## a single Mo adatom on Cu(110) under 3% of biaxial tension
transition-state theory on r2SCAN+rVV10 results
remark: not checked against measurements; the adatom is metastable, as it's lower once it enters or rearranges the surface
surface-diffusion hop rate per path, second-lowest-barrier direction, 25 °C: 1.1e-09 s⁻¹
surface-diffusion hop rate per path, second-lowest-barrier direction, 100 °C: 2.2e-05 s⁻¹
surface-diffusion hop rate per path, second-lowest-barrier direction, 250 °C: 1.7 s⁻¹
surface-diffusion hop rate per path, second-lowest-barrier direction, 400 °C: 900 s⁻¹